Calculated properties

Si(111), with one H on each top Si atom, etch step (*Si)2Si(OH)2 + HF(g) → (*Si)SiF(OH)2 + *SiH (HF breaking the Si-Si back bond; once the site has reacted with 1 H2O), 1.15 nm² cell; transition-state theory on ωB97M-V//r²SCAN+rVV10 (remark: r2SCAN+rVV10 missed its lab check on barriers); log10 of the rate in s⁻¹ at which a free site reacts over the barrier with the gas at 1 Torr, 25 °C -17.5; log10 of the rate in s⁻¹ at which a free site reacts over the barrier with the gas at 1 Torr, 250 °C -9.0; log10 of the rate in s⁻¹ at which a free site reacts over the barrier with the gas at 1 Torr, 600 °C -4.3; log10 of the rate coefficient in s⁻¹ for crossing the activation barrier from the adsorbed state, 25 °C -14.4; log10 of the rate coefficient in s⁻¹ for crossing the activation barrier from the adsorbed state, 250 °C -2.9; log10 of the rate coefficient in s⁻¹ for crossing the activation barrier from the adsorbed state, 600 °C 3.3
low-cristobalite SiO2(101) with 4.9 single silanol groups per square nanometre, reaction O-SiH(NMe2)2* + H → O-SiH(NMe2)(NMeCH2)* + H2 (hydrogen abstraction by a radical; following O-H* + SiH(NMe2)3 → O-SiH(NMe2)2* + HNMe2; the grafted Si is bonded to one O of the surface), in-plane supercell area 1.63 nm²; transition-state theory on HSE06-D3(BJ)//r²SCAN+rVV10 (remark: not checked against measurements); decadic logarithm of the rate per available site in 1/s, from the gas phase over the barrier, at 1 Torr and 100 °C 4.1; decadic logarithm of the rate per available site in 1/s, from the gas phase over the barrier, at 1 Torr and 200 °C 4.3; decadic logarithm of the rate per available site in 1/s, from the gas phase over the barrier, at 1 Torr and 300 °C 4.5; decadic logarithm of the rate per available site in 1/s, from the gas phase over the barrier, at 1 Torr and 400 °C 4.6
Si0.5Ge0.5(100)(2×1) with one F per dimer atom, etch step (*Si)2GeF2 + HF(g) → (*Si)GeF3 + *SiH (HF breaking the Ge-Si back bond; once the site has reacted with 1 F2), Ge site, starting bonds (Å): F 1.72, F 1.77, Si 2.39, Si 2.40, cell 1.22 nm²; transition-state theory on RPBE//r²SCAN+rVV10 (remark: r2SCAN+rVV10 missed its lab check on barriers; one random arrangement of the alloy); log10 of the rate in s⁻¹ at which a free site reacts over the barrier with the gas at 1 Torr, 25 °C -25.6; log10 of the rate in s⁻¹ at which a free site reacts over the barrier with the gas at 1 Torr, 250 °C -13.4; log10 of the rate in s⁻¹ at which a free site reacts over the barrier with the gas at 1 Torr, 600 °C -6.8